1. Sc4CSeS2 (Cmmm, orthorhombic): DFT-HSE06 density of states within about 0.4 eV of the Fermi level 0.254 states/eV per atom
2. PbGeTeO6 (P-6c2, hexagonal): SevenNet-l3i5 (machine-learned potential) energy of formation -1.32 eV per atom
3. molybdenum cobalt silicide (MoCo3Si4) (R3, rhombohedral): GFN1-xTB (tight binding) (remark: without LO-TO splitting) top optical phonon 397 cm⁻¹
4. Sr2Mg2ZnCu3Si4 (Cm): vdW-DF3-opt1 density of states within about 0.4 eV of the Fermi level 0.388 states/eV per atom
5. Mn-Pt-In compound Mn2PtIn3 (P4/mmm, tetragonal): DFT-PBEsol net moment 0.94 μB per atom
6. ordered Hf0.25Zr0.25Ti0.5Se2, freestanding sheet, +0.5% in-plane uniaxial strain perpendicular to the shortest lattice vector: DFT-HSE06 calculated smallest direct gap 0.638 eV, energy relative to the unstrained cell 0.170 meV/atom, uniaxial stress, positive in tension 0.362 N/m
7. SrAg2GeS2Se2 (P21212, orthorhombic): DFT-r2SCAN volume 24.3 Å³ per atom
8. Sr-Mg compound SrMg5 (P6/mmm, hexagonal): DFT-PBEsol lowest optical phonon at the zone centre (negative if imaginary) 54.37 cm⁻¹
9. Na2BeGeP2 (P3m1): r2SCAN0 onset of strong absorption (10 per μm) 3.428 eV, reflectance at 589 nm 22.56 %, refractive index at 589 nm 2.809, extinction coefficient at 589 nm 0.000, refractive index at 193 nm 2.404, extinction coefficient at 193 nm 1.561
10. Ta-Nb-W-Al compound TaNb2W3Al2 (C2, monoclinic): r2SCAN+rVV10 (remark: doubtful: it includes the strain energy of another functional's geometry) energy of formation -0.14 eV per atom
11. TiGa7 (Fm-3m), -0.5% biaxial strain in the (001) plane: HSEsol volume 16.2 Å³ per atom
12. ordered K0.5Na0.5CuS (Pnnm, orthorhombic): DFT-r2SCAN energy of formation -0.81 eV per atom